First-principles data

formula, space group, system, functional, remark, result
Pd5Ti3, "P4/mmm, No. 123", under 10 GPa, hybrid DFT (HSE06), -, volume per atom 14.5 Å^3/atom
S7SnZn6, "R3m, No. 160", -, DFT (r2SCAN), -, median optical transition energy E_med 6.097 eV
CaCd4Sr5, "P4/mmm, No. 123", biaxially strained by -1% in the (001) plane, SevenNet-0 (machine-learned potential), -, E_strained − E_unstrained 0.375 meV/atom; average in-plane stress (tensile positive) -0.166 GPa
Ca2MgO6Rh, "R-3, No. 148", "under biaxial strain of -3.6% in the (0001) plane, other dimensions fixed", DFT (r2SCAN), not the ground state, electronic DOS in a window of about ±0.2 eV centered on the Fermi energy 0.105 states/eV per atom; spin polarisation of the electronic states near the Fermi level 36.57 %; maximum local spin moment 1.464 μ_B; average in-plane stress (tensile positive) -16.11 GPa
CdGaSbS, R3m, -1.5% biaxial strain in the (11-20) plane, DFT (r2SCAN), -, strain component in the direction normal to (11-20) 1.107 %
Ag2Ca3Ga, "P4/mmm, No. 123", biaxially strained by -1% in the (100) plane, DFT-LDA, -, electronic DOS in a window of about ±0.2 eV centered on the Fermi energy 0.618 states/eV per atom
CoInO6Sr, "P-31c, No. 163", -, DFT (r2SCAN), -, ρ_calc 4.696 g/cc; mean nearest-neighbour distance 1.934 Å; a-axis length 5.301 Å; lattice parameter c 10.38 Å; average of the 6 shortest interatomic distances from the In site 2.146 Å
RhRu6Pt, P-6m2, -, hybrid DFT (HSE06), -, calculated band gap E_g 0.00 eV
wolframite-type O4ScTa, -, -, MACE-MPA-0 (machine-learned potential), -, formation energy from the elements -3.37 eV per atom
Au2CoSn, P4/mmm, -, DFT (r2SCAN), doubtful: it relaxed to a cell whose proportions differ from the given one's by over 8%, formation energy from the elements 0.21 eV per atom
B2Ga2N5Sc, "R3m, No. 160", keeping the Ga2AlB2N5 lattice, DFT (r2SCAN), -, mean nearest-neighbour distance 1.688 Å; average of the 4 shortest interatomic distances from the Sc site 1.967 Å
Bi4As2S3, P-3m1, -, SevenNet-l3i5+D3(BJ) (machine-learned potential), -, incompressibility 45 GPa